crystal	symmetry	case	experiment	functional	remark	result
Ga$_{21}$In$_{15}$N$_{36}$ (8 nm thick) with Li-O defects	-	-	-	VASP (PBE)	-	trap energy measured from the top of the valence band 0.1761 eV; log10 of the SRH recombination lifetime -5.05 s; log₁₀ of the internal quantum efficiency at a current density of 10 A/cm² 1.90 %
MgTeO$_{3}$	Pnma, orthorhombic	-	-	r2SCAN+rVV10	-	net magnetic moment μ 0.00 μ_B/atom
ScZr2Te6	P-31m	-	-	DFT (PBE)	-	density 5.77 g/cc; energy above the convex hull of competing phases 26 meV/atom; E$_{coh}$ 4.36 eV/atom; total density of states (TDOS) at E$_{F}$ 0.28 per eV per atom
HO–Si(O)(O)–S–Si–OH dimers at +0.5% strain	-	-	-	VASP (PBE, initial state)	-	O 1s CLS 0.38 eV; left-atom Si 2p BE shift 2.03 eV; Si 2p core-level shift of the right atom 0.70 eV
MgMoO$_{3}$	C2/m, monoclinic	-	-	HSE06 with spin-orbit coupling	-	theoretical VBM–CBM gap 0.46 eV
LiIrSe2	P3m1	-	-	hybrid DFT (HSE06)	-	theoretical VBM–CBM gap 1.94 eV
BaSrPtBi	F-43m, cubic	-	-	DFT (r2SCAN)	-	density 8.19 g/cc; E$_{coh}$ 3.68 eV/atom; total density of states (TDOS) at E$_{F}$ 0.84 per eV per atom
NbPtSi	Pnma	(112) surface	-	DFT (r2SCAN)	-	surface energy γ 1.98 J m-2
U$_{2}$SiSb	C2/m, monoclinic	-	-	DFT (r2SCAN)	the magnetic order is undecided	net magnetic moment μ 0.00 μ_B/atom
solid solution of 20 mol% CdTe in ZnTe, Li-doped at a level of 10^17 cm⁻³, after growth at 950 °C with anion share 1	-	-	-	VASP (PBEsol with hybrid band edges)	-	log10 of the p-type carrier density in 1/cm³ 17.72; acceptor ionization energy 0.0457 eV; thermodynamic supersaturation -0.972 eV
LaBiOSeS	P4/nmm, tetragonal	-	-	r2SCAN+rVV10	-	enthalpy of formation -1.94 eV/atom
BaCuSb	P63/mmc	(10-10) surface	-	r2SCAN+rVV10	-	ionization potential (IP) 3.45 eV
ThCu$_{2}$Sn$_{2}$	P4/nmm, tetragonal	-	-	r2SCAN+rVV10	-	net magnetic moment μ 0.00 μ_B/atom
PtIn$_{2}$	I4/mcm, tetragonal	-	-	DFT (PBE)	-	enthalpy of formation -0.39 eV/atom
Sr2Nb2O7	Cmc21	-	density = 5.206 g/cm³ (from XRD lattice parameters)	DFT (r2SCAN)	-	density 5.15 g/cc; energy above the convex hull of competing phases -9 meV/atom; E$_{coh}$ 6.50 eV/atom
Ba$_{2}$Rh$_{3}$Cu	R-3m, rhombohedral	-	-	DFT (r2SCAN)	-	cell volume per atom 20.1 A^3/atom
Mg$_{2}$TiTa$_{3}$O$_{12}$	Cmm2, orthorhombic	-	-	DFT (r2SCAN)	the magnetic order is undecided	highest magnetic moment on any atom 0.11 μ_B; μ_0M_s 0.03 T; magnitude of the spin polarisation P at the Fermi energy 33 %; energetic preference for ferromagnetism over the lowest-lying alternative ordering 1 meV per magnetic atom
WS$_{2}$ (dopant: Nb, doping density: 10^19.2/cm³, growth: 1100 °C at anion share 0.8)	-	-	-	VASP (PBEsol with hybrid band edges)	-	log10 of the p-type carrier density in 1/cm³ 17.96; thermodynamic supersaturation -0.864 eV
Ca$_{3}$SiO$_{5}$	P4/ncc, tetragonal	-	-	hybrid DFT (HSE06)	-	theoretical smallest valence-to-conduction band separation at the same k-point 5.71 eV
K$_{2}$PtPb	Cmcm, orthorhombic	-	-	r2SCAN+rVV10	-	enthalpy of formation -0.14 eV/atom
MgGa$_{2}$S$_{4}$	P-3m1, trigonal	-	-	HSE06+D3	-	net magnetic moment μ 0.00 μ_B/atom
silicon containing 10^20.31 boron atoms per cm³, grown in a 10^0 bar hydrogen atmosphere at 500 °C and then heat-treated at 500 °C	-	-	-	VASP (PBEsol with hybrid band edges)	-	log10 of the p-type carrier density in 1/cm³ 20.29; log10(compensating charge concentration [cm^-3]) 12.24; thermodynamic supersaturation 0.776 eV
Ti$_{2}$CBr$_{2}$	R-3m, rhombohedral	-	-	r2SCAN+rVV10	-	enthalpy of formation -1.28 eV/atom
Cs$_{5}$GdO$_{4}$	I-4, tetragonal	-	-	DFT (r2SCAN)	-	cell volume per atom 34.0 A^3/atom